Simulation summary

In$_2$Ga$_3$AlN$_6$ (space group P3m1)
functional: GGA-PBEsol
C13: 88.91 GPa
C33: 352.7 GPa
C44: 66.05 GPa
VRH Poisson's ratio: 0.292
Vickers hardness H$_V$ from an empirical formula: 12.10 GPa
longitudinal wave velocity of the polycrystalline aggregate: 6.709 km/s